Computed values

PbBa4O5 (I4/m) / MACE-MPA-0 (machine-learned potential) / elastic stiffness coefficient c44: 31.49 GPa / νH: 0.288 / polycrystalline P-wave velocity: 4.178 km/s / speed of sound (shear waves, polycrystal): 2.279 km/s / θD from elastic constants: 273.6 K
Ca2MgAg4Al3 (P-4m2), on the lattice of Ca2MgAg4Ga3 / PET-MAD-S 1.6 (machine-learned potential) / elastic stiffness coefficient c44: 32.26 GPa / νH: 0.387
AlScYLaO6 (R3) / MACE-MPA-0+D3(BJ) (machine-learned potential) / elastic stiffness coefficient c44: 78.75 GPa / νH: 0.275 / polycrystalline P-wave velocity: 7.172 km/s / speed of sound (shear waves, polycrystal): 3.998 km/s / θD from elastic constants: 582.8 K
Ca4CdPb2 (R-3m) / PET-MAD-S 1.6 (machine-learned potential) / elastic stiffness coefficient c44: 22.55 GPa / νH: 0.214 / polycrystalline P-wave velocity: 3.553 km/s / speed of sound (shear waves, polycrystal): 2.144 km/s / θD from elastic constants: 222.5 K